| Formula | Symmetry | Method | Remark | Result | experiment |
|---|---|---|---|---|---|
| Zr5Ga | Cmmm | LDA (VWN) | doubtful: the average over energy may be far from the value at the Fermi level itself, and can even change the other way | DOS within ~0.2 eV of E_F 1.127 states/eV per atom | - |
| L12 MnPt3 | - | PBEsol | - | DOS within ~0.2 eV of E_F 0.797 states/eV per atom; avg. Fermi velocity v_F 3.965 10⁵ m/s; DOS spin polarization near E_F 28.45 %; highest spin magnetic moment among all atomic sites 3.683 μ_B | ordered moment = 3.72 μB (for Mn, Mn site, incompletely ordered alloy, polarized neutron diffraction) |
| CuSnAsSb | R3m | TM | - | DOS within ~0.2 eV of E_F 0.472 states/eV per atom; avg. Fermi velocity v_F 5.603 10⁵ m/s | - |
| Ag4SnSb | P4/mmm | AM05 | doubtful | DOS within ~0.2 eV of E_F 0.316 states/eV per atom | - |